compound & symmetry & system & theory & remark & result \\
\hline
MoSi3W2Zr3 & Amm2, orthorhombic & - & HSE06 & - & V/N 17 Å³/atom \\
Ag2Pt3 & P-3m1, trigonal & - & LAK & doubtful: it includes the strain energy of another functional's geometry & E_form 0.0 eV atom⁻¹ \\
hexagonal CW & - & - & PBEsol & - & density of electronic states g(E) within roughly 0.4 eV on either side of the Fermi level 0.162 states/eV per atom \\
In3GaTeSe3 & Pm & - & PBEsol & doubtful: it relaxed to a cell whose proportions differ from the given one's by over 8% & V/N 26 Å³/atom \\
BaNa2 & P63/mmc, hexagonal & - & LDA & - & density of electronic states g(E) within roughly 0.4 eV on either side of the Fermi level 0.783 states/eV per atom \\
NiO6SrTe & P312, trigonal & - & HISS+SOC & - & computed band gap Eg 4.1 eV \\
Cu5In & P-62m, hexagonal & - & PBEsol & - & V/N 13 Å³/atom \\
Ge2PdSiSr & Fmm2, orthorhombic & - & r2SCAN & - & density of electronic states g(E) within roughly 0.4 eV on either side of the Fermi level 0.329 states/eV per atom \\
SiSn & R-3m, rhombohedral & +0.5% axial strain in the [0001] direction & GFN1-xTB (tight binding) & - & E_strain 0.197 meV atom⁻¹; uniaxial normal stress (compression negative) 0.427 GPa \\
Ba6S5Te & C2/m, monoclinic & shear strain of +4.5% between the [001] and [010] directions & RS-DDH+SOC & - & computed Eg^dir 3.280 eV \\
GaS3ScTeZn & P1, triclinic & - & PBEsol & - & G_VRH 9.96 GPa; E_VRH 26.35 GPa; highest Gamma-point phonon wavenumber of the calculated cell 361.5 1/cm; ν_VRH 0.323; vL (polycrystal) 3.103 km s⁻¹; vt (polycrystal) 1.589 km s⁻¹ \\
Zr2Pt2Se7Te & P3m1 & - & HSE06+D3(BJ) & - & computed band gap Eg 0.0 eV \\
PtZnF4 & I-4 & - & LDA & doubtful: it relaxed to a cell whose proportions differ from the given one's by over 8% & E_form -1.6 eV atom⁻¹ \\
I5LiSn2 & C2, monoclinic & - & r2SCAN & - & cell parameter a 14.15 angstrom; length of lattice vector b 6.347 angstrom; length of lattice vector c 9.989 angstrom; density 4.545 g/cm^3; average nearest-neighbor distance ⟨dNN⟩ 2.995 angstrom; conventional unit cell angle β 134.3 ° \\
Be3Cu5S6Se2 & P3m1 & - & HSE06 & - & computed band gap Eg 0.0 eV \\
HfNiPtZn & F-43m, cubic & (111) biaxial strain, ε = +2% & HSE12+SOC & - & computed band gap Eg 0.0 eV \\